Simulation summary

r2SCAN+rVV10 gives the reaction Si-N + H2O → Si-OH + H-N of one molecule with one Si-N bond in amorphous Hf₂Si₂O₅N₂ network (one representative 1.7 Å bond, attacked Si coordinated by 2 O and 2 N, leaving N by 3 Si at 122° and 123° to that bond) (remark: barely checked against measurements; a learned potential made the glass; other bonds change too; probably about 0.2 eV too low, to judge by coupled cluster on molecules; the search is unsure in glasses with a metal; the highest of 2 saddles; the attacked bond doesn't fully break; a higher saddle may lie on the way) a transition-state energy (relative to the free gas and the empty glass) of 1.22 eV. r2SCAN+rVV10 predicts that the reaction N-H* + Hf(MeCp)2Me(OMe) → N-Hf(MeCp)2(OMe)* + CH4 (Hf(MeCp)2Me(OMe) = methoxo(methyl)bis(methylcyclopentadienyl)hafnium) at a full inhibitor layer of acetic acid (bound by AcOH + NH2* → C2H3O2* + NH3; 4.3 per nm²) on amorphous Si3N4 with 4.3 NH2 and 4.3 NH per nm² (1.16 nm² cell) (remark: not checked against measurements; a spectator ligand has slipped on or left its metal; its edge-sharing tetrahedra may be unusually reactive; one patch of a glass that a learned potential made; the slab has a lower form) has a transition-state energy (relative to the separated reactants) of 1.78 eV, an activation barrier (from the adsorbed state) of 2.64 eV, a shift of the transition-state energy by the inhibitor (inhibited less uninhibited surface, each at its best site) of 1.76 eV, a reaction energy (from the separated reactants to the adsorbed products) of 0.56 eV and a reaction energy (from the separated reactants to the separated products) of -0.32 eV. optB88-vdW//r2SCAN+rVV10 gives the reaction O-H* + HfCp2Cl2 → O-Hf(C5H5)Cl2* + CpH (HfCp2Cl2 = dichlorobis(cyclopentadienyl)hafnium) at a full inhibitor layer of aniline (bound by aniline + OH* → C6H6N* + H2O; 4.2 per nm²) on amorphous HfO2 with 6.7 OH per nm² (1.19 nm² cell) (remark: not checked against measurements; from a constrained structure, not a true saddle; one patch of a glass that a learned potential made) a transition-state energy (relative to the separated reactants) of 4.72 eV, an activation barrier (from the adsorbed state) of 5.62 eV and a shift of the transition-state energy by the inhibitor (inhibited less uninhibited surface, each at its best site) of 5.45 eV. rev-vdW-DF2//r2SCAN+rVV10 predicts that the reaction Ru(EtCp)2 → C14H17Ru* + H* (by C-H scission; Ru(EtCp)2 = bis(ethylcyclopentadienyl)ruthenium) at a full inhibitor layer of butylamine (bound by BuNH2 → C4H10N* + ½ H2; 6.1 per nm²), less one molecule per cell, on clean Cu(111) (surface cell area 1.48 nm²) (remark: not checked against measurements; an unconfirmed saddle) has a transition-state energy (relative to the separated reactants) of 1.81 eV, an activation barrier (from the adsorbed state) of 2.49 eV and a shift of the transition-state energy by the inhibitor (inhibited less uninhibited surface, each at its best site) of 1.47 eV. r2SCAN+rVV10 predicts that the reaction BuCCH → C6H9* + H* (by C-H scission; BuCCH = 1-hexyne) on OH-terminated amorphous Al₂O₃ (7.2 OH nm⁻²) (surface cell area 1.11 nm²) (remark: this method missed its lab check on barriers; a lower path may exist; one patch of a glass that a learned potential made; the slab has a lower form) has a transition-state energy (relative to the separated reactants) of 0.45 eV. optB88-vdW//r2SCAN+rVV10 predicts that the reaction hexyne → C6H9* + H* (by C-H scission; hexyne = 3-hexyne) on clean C54-TiSi₂(001) (surface cell area 1.57 nm²) (remark: r2SCAN+rVV10 missed its lab check on barriers; the slab has a lower form) has a transition-state energy (relative to the separated reactants) of -2.09 eV. HSE06-D3(BJ)//r2SCAN+rVV10 predicts that the etch step (*Ge)(*Si)SiCl2 + Cl(g) → (*Si)SiCl3 + *Ge• (Cl• breaking the Si-Ge back bond, from the Si side; once the site has reacted with 1 Cl2; Ge in place of one of the site's Si neighbours) on Cl-terminated Si(100)-(2×1), one Cl per dimer atom (1.18 nm² supercell) (remark: this method missed its lab check on barriers; includes the strain of a crowded layer; semilocal DFT tends to lower or remove radicals' barriers; without the halogen atom's spin-orbit coupling) has a transition-state energy (relative to the separated reactants) of -0.20 eV. rev-vdW-DF2//r2SCAN+rVV10 gives the reaction [C6H5N]H* + Hf(NMe2)4 → [C6H5N]Hf(NMe2)3* + HNMe2 (Hf(NMe2)4 = tetrakis(dimethylamido)hafnium) at a full inhibitor layer of aniline (bound by aniline + OH* → C6H6N* + H2O; 3.9 per nm²) on OH-terminated amorphous Ta₂O₅ (4.7 OH nm⁻²) (surface cell area 1.27 nm²) (remark: not checked against measurements; from a constrained structure, not a true saddle; one patch of a glass that a learned potential made; the slab has a lower form) a transition-state energy (relative to the separated reactants) of 0.92 eV and an activation barrier (from the adsorbed state) of 1.59 eV. rev-vdW-DF2//r2SCAN+rVV10 predicts that the reaction HfCp(OMe)3 → Hf(C5H5)(OMe)2* + OMe* (with one of the surface's OH pulled off it and onto the Hf; HfCp(OMe)3 = (cyclopentadienyl)trimethoxohafnium) on hydroxylated monoclinic ZrO2(-111), with 4.5 bridging OH per nm² (1.33 nm² cell) (remark: r2SCAN+rVV10 missed its lab check on barriers) has a transition-state energy (relative to the separated reactants) of -1.82 eV. r2SCAN+rVV10 gives the reaction O-[C4H12NSi]* + MoCp2H2 → O-MoH(C5H5)2* + [C4H12NSi]H (MoCp2H2 = bis(cyclopentadienyl)dihydridomolybdenum) at a full inhibitor layer of bis(dimethylamino)dimethylsilane (bound by SiMe2(NMe2)2 + H* → SiC4H12N* + C2H7N; 2.1 per nm²) on OH-terminated amorphous SiO₂ (4.1 OH nm⁻²) (surface cell area 1.45 nm²) (remark: not checked against measurements; from a constrained structure, not a true saddle; one patch of a glass that a learned potential made; the slab has a lower form) a transition-state energy (relative to the separated reactants) of 3.16 eV and an activation barrier (from the adsorbed state) of 3.95 eV. optB88-vdW//r2SCAN+rVV10 predicts that the reaction MoOCl4 → MoOCl3* + Cl* at a full inhibitor layer of 3-hexyne (bound by hexyne → C6H9* + ½ H2; 3.4 per nm²) on clean W(110) (surface cell area 1.48 nm²) (remark: not checked against measurements; its electronic state is in doubt) has a transition-state energy (relative to the separated reactants) of -0.37 eV. rev-vdW-DF2//r2SCAN+rVV10 gives the reaction [C4H9O3P]H* + Hf(NMe2)4 → [C4H9O3P]Hf(NMe2)3* + HNMe2 (Hf(NMe2)4 = tetrakis(dimethylamido)hafnium) at a full inhibitor layer of butylphosphonic acid (bound by BuPO3H2 → PC4H10O3* + ½ H2; 5.9 per nm²), less one molecule per cell, on clean Mo(110) (surface cell area 1.54 nm²) (remark: not checked against measurements; a structure isn't fully relaxed; from a constrained structure, not a true saddle; the reference layer relaxed to a lower form) a transition-state energy (relative to the separated reactants) of 3.80 eV and an activation barrier (from the adsorbed state) of 4.29 eV. ωB97M-V//r2SCAN+rVV10 gives the reaction O-H* + MoO2Cl2 → O-MoO2Cl* + HCl at a full inhibitor layer of ethanol (bound by EtOH + OH* → C2H5O* + H2O; 3.4 per nm²) on W native oxide, modeled as a-WO₃ with 4.1 OH/nm² (surface cell area 1.46 nm²) (remark: not checked against measurements; one patch of a glass that a learned potential made) a transition-state energy (relative to the separated reactants) of 0.35 eV, an activation barrier (from the adsorbed state) of 1.15 eV, a shift of the transition-state energy by the inhibitor (inhibited less uninhibited surface, each at its best site) of 0.55 eV, a reaction energy (from the separated reactants to the adsorbed products) of -0.08 eV and a reaction energy (from the separated reactants to the separated products) of 0.21 eV. r2SCAN on r2SCAN+rVV10 geometries gives the reaction Si-C + HF → Si-F + H-C of one molecule with one Si-C bond in hydrogenated amorphous silicon carbonitride (a-SiCN:H, 21 at.% H, Si₄₆N₃₂C₂₆H₂₈ cell) (single typical site: bond length 1.91 Å, Si under attack with 2 N and 2 C neighbors, departing C with 1 H and 3 Si neighbors and angles to the bond of 97°, 112° and 127°) (remark: barely checked against measurements; the glass is a bond-switching model; this glass's gap and easiest reactions may be those of defects; probably about 0.2 eV too low, to judge by coupled cluster on molecules) a transition-state energy (relative to the free gas and the empty glass) of 1.49 eV and an activation barrier (from the molecule's lowest state beside the bond) of 1.94 eV. r2SCAN+rVV10 predicts that the reaction HfCl4 → HfCl3* + Cl* at a full inhibitor layer of HCOOH (bound by HCOOH → CHO2* + ½ H2; 7.6 per nm²) on bare Ru(0001) (1.57 nm² cell) (remark: not checked against measurements; from a constrained structure, not a true saddle; the inhibitors move aside, over an unknown barrier) has a transition-state energy (relative to the separated reactants) of 0.18 eV, an activation barrier (from the adsorbed state) of 1.34 eV and a shift of the transition-state energy by the inhibitor (inhibited less uninhibited surface, each at its best site) of 3.00 eV. PBE0-D3(BJ) on r2SCAN+rVV10 geometries gives the reaction Si-CH3 + H2O → Si-OH + CH4 of one molecule with one Si-CH3 bond in porous organosilicate glass (SiCOH) with two methyl groups to three Si (modelled as Si27C18O45H54) (at one 1.84 Å bond picked as typical, with the attacked Si bonded to 3 O and 1 C, and the leaving C to 3 H and 1 Si at angles of 111°, 111° and 112° to the bond) (remark: barely checked against measurements; the glass is a bond-switching model; probably about 0.2 eV too low, to judge by coupled cluster on molecules) a transition-state energy (relative to the free gas and the empty glass) of 1.98 eV and an activation barrier (from the molecule's lowest state beside the bond) of 2.11 eV. r2SCAN+rVV10 predicts that the reaction HfCp2Cl2 → Hf(C5H5)Cl2* + C5H5* (HfCp2Cl2 = dichlorobis(cyclopentadienyl)hafnium) on clean Pt(111) (surface cell area 1.07 nm²) (remark: this method missed its lab check on barriers; its electronic state is in doubt; the saddle covers only part of the step; the saddle may be that of another motion) has a transition-state energy (relative to the separated reactants) of -1.18 eV. r2SCAN+rVV10 predicts that the reaction Ru(dmbd)(CO)3 → Ru(dmbd)(CO)2* + CO* (Ru(dmbd)(CO)3 = tricarbonyl(2,3-dimethylbutadiene)ruthenium) at a full inhibitor layer of butylphosphonic acid (bound by BuPO3H2 → PC4H10O3* + ½ H2; 5.6 per nm²) on bare TiN(100) (1.78 nm² cell) (remark: not checked against measurements; a surface atom is drawn up, over an unknown barrier; from a constrained structure, not a true saddle; its electronic state is in doubt) has a transition-state energy (relative to the separated reactants) of 10.37 eV, an activation barrier (from the adsorbed state) of 10.81 eV and a shift of the transition-state energy by the inhibitor (inhibited less uninhibited surface, each at its best site) of 11.37 eV. r2SCAN+rVV10 gives the reaction Si-N + H2 → Si-H + H-N of one molecule with one Si-N bond in amorphous SiOCN with 11% H (modelled as Si40O40N18C10H14) (at one 1.73 Å bond picked for a low transition state, with the attacked Si bonded to 2 O, 1 N and 1 C, and the leaving N to 3 Si at angles of 107° and 135° to the bond) (remark: barely checked against measurements; the glass is a bond-switching model; probably about 0.2 eV too low, to judge by coupled cluster on molecules; the highest of 2 saddles; the attacked bond doesn't fully break) a transition-state energy (relative to the free gas and the empty glass) of 2.02 eV and an activation barrier (from the molecule's lowest state beside the bond) of 2.14 eV.